First-principles data

r2SCAN's bands fitted to HSE06's (with spin-orbit coupling) run on monoclinic Pd5As2Se8 (C2/c, No. 15), temperature: 600, bands: hse06, doping: 19 finished: signed HSE06+SOC energy gap of the underlying bands (negative = overlap) = 0.70 eV
r²SCAN run on orthorhombic TaWC2 (Imm2, No. 44) finished: G = 222 GPa, Young modulus = 548 GPa